Computed values

Compound & Symmetry & Case & Functional & Result \\
\hline
Rh5HgSn6 & P4/mmm & - & r2SCAN & volume 18.8 Å^3/atom \\
Pt5Cd2AlSi7 & P3m1 & interstitial helium & r2SCAN & binding energy of an extra helium atom to the host lattice -0.84 eV; change in cell volume induced by one extra helium atom 3.9 Å3; change in total magnetic moment of the cell on adding one He atom 0.00 μB \\